Calculated properties

Task: estimate the r2SCAN+rVV10, averaged at 300 K result for ilmenite-type MgGeO3 [R-3].
Answer: mean hole mass 3.32 mₑ

Q: What does r2SCAN+rVV10, averaged at 300 K give for rhombohedral zinc orthogermanate?
A: The mean hole mass is 5.68 mₑ.

Q: What does r2SCAN+U, without spin-orbit coupling, averaged at 300 K, over all directions give for Mg35Mn4GeO40 [Cm]?
A: The mean hole mass is 46.29 mₑ.

Q: What does r2SCAN, averaged at 300 K, over all directions give for Sr2HfSiO6 [Fm-3m]?
A: The mean hole mass is 1.85 mₑ.

Task: estimate the r2SCAN+rVV10, without spin-orbit coupling, averaged at 300 K, over all directions result for As2S3 (arsenious sulfide) [P63cm].
Answer: mean hole mass 1.54 mₑ

Task: estimate the r2SCAN+rVV10, without spin-orbit coupling, averaged at 300 K, over all directions result for AsS3 [P4132].
Answer: mean hole mass 2.46 mₑ